Computed values

Al substituting for Ru at the coincidence interface of RuAl(110) with N-terminated TiN(111) (one antisite atom per 1.64 nm², matched at 13:21 surface cells, rotated by 11.3°, TiN strained by 1.7% and -1.2%) was studied in r2SCAN (remark: not checked against measurements; an idealized interface, with no sites tried inside the TiN; the host has moments that may be an artifact), where its free-surface segregation energy from a substitutional site in bulk RuAl (negative if bound) (antisite atom on the TiN fracture surface) equals -1.38 eV.